Calculated properties

Crystal, Symmetry, Case, Method, Result
RbLaIn2Cl6, R3, (10-10)-plane biaxial strain: +0.8%, r2SCAN meta-GGA, "energy relative to the unstrained cell 0.043 meV/atom; mean in-plane stress, positive in tension 0.026 GPa"
TiNbGa6, P4/mmm, -, WC, density of states within about 0.2 eV of the Fermi level 0.234 states/eV per atom
Li2BaSrSb2, P-3m1, -, DFT (PBEsol), formation energy -0.97 eV/atom
CaMgSn2O6, Imm2, -, DFT (PBEsol), elastic Debye temperature 519.6 K
CdSb2, Pna21, -, DFT-LDA, mean electron effective mass 0.10 m_e
RhIn2, P4/mmm, -, PET-OMat-S (machine-learned potential), elastic constant C44 30.07 GPa; Poisson's ratio (Hill average) 0.321; longitudinal speed of sound in a polycrystal 3.946 km/s; transverse speed of sound in a polycrystal 2.028 km/s; elastic Debye temperature 242.1 K
PbTiTeO6, P312, -, r2SCAN meta-GGA, hole mass (harmonic mean over directions) 0.668 m_e
CsRbSn2O3, R-3m, 1.5 GPa, GW (G0W0 from HSE06), calculated band gap 2.25 eV